Simulation summary

At the PBEsol ΔSCF on r²SCAN+rVV10 geometries level, a Cl atom (bonded to Hf; one of 2 alike) of intact adsorbed HfCl4 on hydroxylated monoclinic HfO2(001), with 7.6 bridging OH per nm² (coverage 0.95 per nm²) (remark: not checked against measurements; partly dissociated, with a bond stretched by over 18%) shows a Cl 2p3/2 binding energy shift relative to Cl bonded to Hf in gas-phase HfCl4 of -3.10 eV. At the HSE06 on r²SCAN geometries level, cubic BN (F-43m) with Si on 1.56% of the N sites (1.3×10²¹ cm⁻³) (periodic array of neutral dopants, at the undoped r2SCAN lattice, site symmetry 3m, no spin-orbit coupling) (remark: not checked against measurements; another form is close in energy, and other methods may prefer it) shows a valence-band velocity renormalisation factor relative to the pristine band, unfolded, at one hole per dopant of 0.83, a spectral weight retained by the unfolded valence band at the level one hole per dopant would reach of 82 %, an atom-projected Si fraction of the valence band at E_F for a hole density equal to the dopant density of 0.9 % and an undoped valence-band weight on the to-be-substituted atom at E_F for a hole density equal to the dopant density of 1.3 %. At the HSE06-D3//r²SCAN+rVV10 level, SiMe3(NMe2) adsorbed on GaN(0001), with H on three in four of the top Ga atoms (not dissociated, surface concentration 0.95E14 cm-2) (remark: not checked against measurements; the slab has an unscreened polarization field) shows an adsorption energy, defined as E(adsorbate/surface) − E(surface) − E(free adsorbate) of -1.20 eV. At the HSE06 hybrid DFT level, a Ti-for-Hf substitution complexed with an Y-for-Hf substitution in hafnon (hafnium orthosilicate) (charge 0, spin 1/2, about C1 symmetry, nucleus: O with 1 Si at 1.67 Å, 1 Ti at 2.04 Å and 1 Hf at 2.69 Å, 2.21 Å from the atom with the most spin) shows a ¹⁷O principal hyperfine coupling constant (smallest in magnitude) of 3.08 MHz, an oxygen-17 hyperfine interaction tensor eigenvalue with the middle absolute value of 3.68 MHz, a principal component of A(¹⁷O) with the largest absolute value of -204 MHz and a core correction A_1c to the ¹⁷O Fermi-contact hyperfine coupling of 58.9 MHz. According to HSE06 hybrid DFT, interstitial F atom in the vicinity of the a-Al2O3/a-InGaZn4O7 interface (3.7 Å from interface 1 in a-Al2O3, bonded to 1 Al for q = +1 and to 2 Al for q = -1) (remark: one site in one model; the glass itself may hold the carrier; includes a wider rearrangement of the stack; involves a charge at which the stack's own anions bond to each other; the defect moves or rebonds away from this site; its depth differs with its charge; this method missed its lab check; includes rebonding) has a configuration coordinate displacement ΔQ for the +1/-1 transition of 22.0 amu^½ Å. According to rev-vdW-DF2//r²SCAN+rVV10, a neutral Mg atom on In's site in bare InAs(110) (surface cell area 1.57 nm²) (remark: r2SCAN+rVV10 missed its lab check) has an energy change on moving the atom from the sixth layer to the top layer of 0.28 eV, an E(layer 2) − E(layer 6) of 0.08 eV, an E_seg (layer 6 → layer 3), negative if favorable of 0.03 eV and a segregation energy from the sixth to the fourth atomic layer, negative if favourable of 0.00 eV. According to HSE06 on r²SCAN geometries, an O atom (bonded to 4 In; 2.39 Å from the defect) at interstitial H (charge -1; as H on metal; nearest metals In at 1.9 Å, In at 2.0 Å, Ga at 2.7 Å, In at 3.1 Å and Zn at 3.2 Å) in amorphous phase of In-Ga-Zn-O with 2:3:1 cation stoichiometry (remark: such values missed their lab check; a learned potential made the glass; usually not the lowest form at this charge; includes a lasting rearrangement of the glass) has a ¹⁷O C_Q of -2.07 MHz. At the r²SCAN on r²SCAN+rVV10 geometries level, a surface O atom (bonded to 2 Zr, and to Si of the adsorbate; 0.1 Å above the adsorbate-free surface's top heavy atom) beside reacted SiMe3F (split into C3H9Si (on O) and F (on Zr)) on clean (-111)-oriented monoclinic ZrO2 surface (θ = 0.75 nm⁻²) (remark: other products may be lower) shows a Bader atomic charge q(O) in the electronic ground state of -1.50 e and an atoms-in-molecules (AIM) charge on O with the core vacancy present and its charge counted of -0.89 e. At the HSE06 on r²SCAN geometries level, an O atom (bonded to 2 In and 2 Ga; 3.86 Å from the defect) at interstitial H (charge +1; as a hydroxyl; nearest metals Ga at 2.4 Å, Zn at 2.4 Å, Ga at 2.9 Å, Zn at 3.0 Å and In at 3.3 Å) in amorphous phase of In-Ga-Zn-O with 2:1:2 cation stoichiometry (remark: such values missed their lab check; a learned potential made the glass) shows a ¹⁷O C_Q of 1.93 MHz. According to rev-vdW-DF2, the reaction CH2CCHCCH2* → CH2CCHCCH* + H* on Al/Cu-terminated η2-CuAl(001) (axes b < c < a) (remark: not checked against measurements) has a reaction energy E_rxn, non-interacting separate adsorbates of 0.55 eV. According to RPBE, a single adatom of Au at a step of type A (square microfacet) on Rh(111) (remark: the same calculation in r2SCAN+rVV10 missed its lab check on barriers) has a terrace hopping barrier, upper terrace of 0.106 eV, an energy barrier for hops parallel to the step, at its lower edge of 0.333 eV, a barrier for adatom descent by rolling over the step edge, from the upper-edge site of 0.166 eV, a saddle-point energy for hopping down the step relative to the terrace-diffusion saddle point of 0.042 eV, an exchange barrier for interlayer transport down the step, measured from the upper-edge site of 0.824 eV and a Schwoebel barrier for exchange at the step edge (descent saddle less terrace saddle) of 0.700 eV. According to ωB97M-V//ωB97X-D3(BJ), the electron-induced heterolytic dissociation Cr(CO)5(NH3) → Cr(CO)4(NH3)⁻ + CO⁺ in the gas phase (remark: not checked against measurements) has a thermodynamic energy threshold E_thr at 0 K of 14.69 eV. According to DFT (PBEsol), polar orthorhombic (Pca21) Hf0.5Zr0.5O2 with Mg on 6.25% of the cation sites and compensating vacancies on 3.12% of the O sites (ε_biax = -2%, (111) film, one Hf15Zr15Mg2O62 SQS, monodomain, axes: 1 long, 3 along P (P = 0 in fluorite)) (remark: not checked against measurements) has a piezoelectric strain coefficient d33,f of a clamped thin film, normal to the film plane of -3.60 pm/V. According to HSE06 hybrid DFT, interstitial O near the interface of amorphous SiO2 on amorphous InGaZnO4 (4.7 Å into the amorphous InGaZnO4 from interface 1, bonded to 1 In + 1 O + 1 Zn at charge +2, bonded to 1 Ga + 1 In + 1 Zn at charge -2) (remark: one site in one model; a metastable level; the glass itself may hold the carrier; not converged with the cell's size; this method missed its lab check) has a (0/-1) charge transition level above the a-InGaZnO4 VBM of 2.57 eV, a depth of the (0/-1) defect level below the conduction band edge of amorphous InGaZnO4 of 0.06 eV, a (0/-1) charge transition level above the a-SiO2 VBM of 2.93 eV and a depth of the (0/-1) defect level below the conduction band edge of amorphous SiO2 of 4.54 eV. At the PBEsol on HSE06 geometries level, a C-for-O substitution complexed with a Ge-for-Al substitution in corundum (aluminium oxide) (charge 0, spin 1/2, about C1 symmetry, nucleus: Al with 5 O at 1.88 to 2.03 Å and 1 C at 1.91 Å, 1.91 Å from the atom with the most spin) (remark: the isotropic part lacks core polarization) shows an isotropic component of the aluminum-27 hyperfine interaction of -20.7 MHz and a ²⁷Al dipolar hyperfine coupling b (A_∥ = a_iso + 2b) of 2.02 MHz. At the r2SCAN meta-GGA level, a Ti-for-In substitution in indium(III) phosphide (charge +1, atom: P with 1 Ti at 2.40 Å and 3 In at 2.61 Å, 2.4 Å from the defect) shows a ground-state q_Bader(P) of -0.98 e and a defect-induced change in the Bader charge on phosphorus of -0.16 e. At the optB88-vdW//rev-vdW-DF2 level, CH2CH(CH2)NH2 surface species on a NiAl(100) slab with aluminum termination (remark: the same calculation in rev-vdW-DF2 missed its lab check) shows an E_f [CH4(g)/NH3(g)/H2(g) reference] of 0.36 eV. At the DFT (PBEsol) level, the band of the O-H stretch of hydrogen-bonded OH bonded to Si (the 3rd highest in wavenumber of 3 such; one mode per cell) at the reacting site after the step O-H* + SiMe3(OEt) → O-SiMe2(OEt)* + CH4 on amorphous SiO2 with 4.1 OH/nm² (1.5 nm² supercell) (remark: not checked against measurements; one small patch, and a learned potential made the glass; the product may have lower forms) shows an IR band intensity per simulation cell (electric field along the surface normal) of 140 km/mol. According to r2SCAN meta-GGA, an O atom (bonded to 2 Ga; 3.14 Å from the defect) at an O vacancy holding one H (charge +1; as H on metal; the missing O was bonded to 1 In and 2 Zn; nearest metals Zn at 1.9 Å, Zn at 1.9 Å, In at 2.8 Å, Ga at 3.2 Å and Ga at 3.4 Å) in amorphous In-Ga-Zn oxide (In:Ga:Zn = 1:1:2) (remark: such values missed their lab check; a learned potential made the glass; the sign means little, as η is near 1) has a ¹⁷O C_Q of 4.63 MHz and an asymmetry parameter η of the electric field gradient tensor of 0.91. According to rev-vdW-DF2, Si2H6 adsorbed on (112)-oriented, Si-terminated tetragonal WSi2 after prior adsorption of 16.9 F atoms/nm² (1.24 nm² surface supercell) (remark: the surface itself rearranges; the layer rearranges into a lower form than its reference; the layer has a lower arrangement that the search missed; may include a further rebuilding of the surface) has a longest Si–H bond in the adsorbed species of 1.50 Å and an intra-adsorbate Si–Si bond length of 2.35 Å. According to HSE06 on r²SCAN geometries, InN (P63mc) with O on 2.78% of the N sites (8.9×10²⁰ cm⁻³) (periodic array of neutral dopants, at the undoped r2SCAN lattice, no spin-orbit coupling) (remark: this method missed its lab check) has a Fermi level relative to the valence band maximum of 2.113 eV, an optical band gap widening of 1.623 eV, an optical effective mass of electrons m*_opt of 0.383 mₑ and a bare free-carrier plasmon energy of 1.79 eV. According to LAK on r²SCAN geometries, a Ga atom (bonded to 4 O; 3.78 Å from the defect) at an O vacancy (charge +2; the missing O was bonded to 2 Ga and 1 Zn; nearest metals Ga at 2.1 Å, Zn at 2.1 Å, Ga at 2.5 Å, Zn at 2.8 Å and Ga at 3.1 Å) in amorphous Ga-Zn-O with Ga:Zn = 2:1 (remark: such values missed their lab check; a learned potential made the glass; includes a lasting rearrangement of the glass) has a nuclear quadrupole coupling constant C_Q of ⁷¹Ga of 9.9 MHz. At the ωB97M-V/SMD//B3LYP-D4 level, the second transition state in the aqueous cleavage of the Ti-N bond of TiF3-NH2 (a cluster model of the oxidised surface of a nitride of Ti) by H3PO4 (3 further explicit waters, etchant at 1 mol/L, a path on which the metal first binds the new group; at this point: H transfer) shows a WBI(Ti–N_leaving) of 0.39, a central Ti atomic charge (IAO) of 1.59 e and an IAO partial charge of the leaving nitrogen atom of -0.79 e. At the r2SCAN meta-GGA level, one extra Ag atom in zirconium diboride in P6/mmm, no. 191 (on a B site, having kicked out the B atom) shows an Ag magnetic moment of 0 μB, a defect relaxation volume of 28.7 Å^3, a d_min(Ag-B) of 2.09 Å and a d_min(Ag-Zr) of 2.67 Å.